First-principles data

Q: What does PBEsol give for Co4Hf2SiGe3 [Amm2] (remark: doubtful: it relaxed to a cell whose proportions differ from the given one's by over 8%)?
A: The V/N is 13.8 Å^3/atom.

Task: estimate the PBEsol result for Pb on the Ge site (Pb_Ge) in ordered BeSn0.5Ge0.5P2 [I-4, No. 82] (1 out of 4).
Answer: ΔE_sub 1.09 eV

Q: What does rVV10 give for Li2IrCl6 [R-3, No. 148]?
A: The N(E) within ~0.4 eV of EF is 0.595 states/eV per atom, the spin polarization around the Fermi energy is -31.82 % and the maximum local spin moment is 0.522 μB.

Q: What does HSE06 give for a (10-11) slab of La4Ga2Al [R-3m, No. 166] (film thickness 4.4 Å)?
A: The calculated energy band gap is 0.00 eV.

Task: estimate the rVV10 result for a freestanding sheet of TaSnS4 [C2/m, No. 12] (2-layer slab).
Answer: cleavage energy 0.40 J m⁻²

Task: estimate the PBEsol result for Ru2Rh2Co5Pt [C2/m, No. 12].
Answer: V/N 12.2 Å^3/atom

Task: estimate the r2SCAN+SOC result for a (010) slab of BaPd2Al5 [Immm, No. 71] (film thickness 14.6 Å) (remark: doubtful: it includes the strain energy of another functional's geometry).
Answer: surface formation energy 1.15 J m⁻²

Q: What does LDA give for trirutile-type NiTa2O6?
A: The calculated E_gap (HOMO-LUMO) is 0.478 eV.

Q: What does TASK give for LiCaCoH6 [F-43m, No. 216]?
A: The electron band mass is 0.69 mₑ.

Task: estimate the HSE06 result for a neutral missing Ta atom (v_Ta) (next to 3 Al, 12 Cr and 1 Ta) in HfTa2Cr8Al [P3m1, No. 156] (relative to the pure elements, supercell of 36 atoms) (remark: doubtful: it includes the strain energy of another functional's geometry).
Answer: E_form 6.03 eV

Task: estimate the LDA result for LaScPd2 [P4/mmm, No. 123] (remark: doubtful: it includes the strain energy of another functional's geometry).
Answer: formation enthalpy -0.76 eV atom⁻¹

Q: What does r²SCAN give for Re on the Mo site (Re_Mo) in Ti2MoPd [P4/mmm, No. 123] (1 out of 8)?
A: The length of lattice vector a is 3.163 Å, the cell parameter along the c axis is 6.231 Å, the average distance from the impurity site to the 8 nearest atoms is 2.676 Å and the atomic volume change ΔΩ/Ω0 is -0.306 %.

Q: What does HSE06 give for Ti on the Cu site (Ti_Cu) in chalcopyrite CuBSe2 (1 out of 8) (remark: doubtful: the moment doesn't fit the electron count, so bands are partly filled on this k-mesh)?
A: The calculated max. energy gap near EF is 1.403 eV, the calculated E_gap (HOMO-LUMO) is 0.000 eV, the net spin magnetization integrated over the cell is 2.75 μB and the maximum local spin moment is 1.698 μB.

Q: What does r2SCAN+SOC give for a neutral missing Nb atom (v_Nb) (site 1 of 2) in Nb4ZnAlC2 [P-6m2, No. 187] (relative to the pure elements, supercell of 32 atoms)?
A: The E_form is 3.94 eV.

Task: estimate the r²SCAN result for Ag on the Ru site (Ag_Ru) in Ba3ZrRu2O9 [P6_3/mmc, No. 194] (1 out of 4).
Answer: length of lattice vector a 5.827 Å, cell parameter along the c axis 14.63 Å, average distance from the impurity site to the 6 nearest atoms 2.226 Å and atomic volume change ΔΩ/Ω0 3.558 %

Task: estimate the MGGAC result for Sb on the Te site (Sb_Te) in CsAcTe2 [R-3m, No. 166] (x_Sb = 25%).
Answer: calculated max. energy gap near EF 1.095 eV and calculated E_gap (HOMO-LUMO) 0.000 eV

Q: What does rev-vdW-DF2 give for Sc3Se [Pnma, No. 62]?
A: The N(E) within ~0.4 eV of EF is 1.091 states/eV per atom.

Task: estimate the PBEsol result for Cd on the Zn site (Cd_Zn) (next to 5 Ir, 1 Sr and 4 Zn) in SrIr5Zn7 [C2, No. 5] (1 out of 14).
Answer: N(E) within ~0.4 eV of EF 0.588 states/eV per atom

Q: What does r²SCAN give for a neutral missing Al atom (v_Al) (next to 9 Al and 3 Cu) in Cu2Al5 [R-3m, No. 166] (49-atom supercell)?
A: The N(E) within ~0.4 eV of EF is 0.330 states/eV per atom.

Task: estimate the r²SCAN result for Bi on the Pt site (Bi_Pt) (site 4 of 4) in a sheet of ordered PtS0.75Se1.25 (x_Bi = 25%) (remark: doubtful).
Answer: net spin magnetization integrated over the cell 0.429 μB and maximum local spin moment 0.092 μB

Task: estimate the r²SCAN result for a neutral missing Al atom (v_Al) in KAlSiO4 [I-4, No. 82] (28-atom supercell).
Answer: calculated max. energy gap near EF 4.333 eV and calculated E_gap (HOMO-LUMO) 0.226 eV

Task: estimate the vdW-DF3-opt1 result for a thin (111)-oriented layer of Rb2ZrBr6 (~12 Å thick, indexed on the ordered crystal's axes).
Answer: E_vac − E_VBM 6.43 eV

Q: What does r2SCAN+SOC give for Ta on the Ti site (Ta_Ti) in TiAl7 [P2/m, No. 10] (1 out of 4)?
A: The N(E) within ~0.4 eV of EF is 0.437 states/eV per atom.

Task: estimate the PBEsol result for a neutral Hf-on-Ti antisite (Hf_Ti) (site 2 of 2) in HfTi4MoN6 [C2/m, No. 12] (36-atom supercell).
Answer: N(E) within ~0.4 eV of EF 0.377 states/eV per atom

Q: What does LDA give for ScGeBiTe4 [R3m, No. 160]?
A: The V/N is 28.8 Å^3/atom.

Task: estimate the PET-OMAD-S (machine-learned potential) result for a neutral missing Al atom (v_Al) (next to 6 Al and 6 Cu) in Ag2Cu3Al2 [R3m, No. 160] (relative to the pure elements, supercell of 28 atoms).
Answer: E_form 1.45 eV

Task: estimate the PBEsol result for LaRh4Sn6 [I-42m, No. 121] (remark: without LO-TO splitting).
Answer: highest Γ-point phonon frequency 243 cm-1

Q: What does SevenNet-l3i5 (machine-learned potential) give for a (010) slab of LuBiO4 [C2/c, No. 15] (film thickness 10.9 Å)?
A: The surface formation energy is 1.20 J m⁻².

Task: estimate the r²SCAN result for a (110) slab of Ti4MnRh3 [P4/mmm, No. 123] (film thickness 6.3 Å).
Answer: surface formation energy 2.26 J m⁻²

Q: What does PBEsol give for a (100) slab of TaFeSi [Pnma, No. 62] (film thickness 6.1 Å)?
A: The net magnetic moment μ is 0.18 μ_B/atom.

Task: estimate the HSE06 result for a (110) slab of ordered Zr0.8Ti0.2N [I4/m, No. 87] (film thickness 10.0 Å).
Answer: electron work function 2.12 eV

Task: estimate the r²SCAN result for B2PSb [R3m, No. 160].
Answer: length of lattice vector a 3.474 Å, cell parameter along the c axis 34.07 Å, theoretical density 4.878 g/cm3, mean nearest-neighbor separation 2.052 Å and shortest interatomic distance 1.932 Å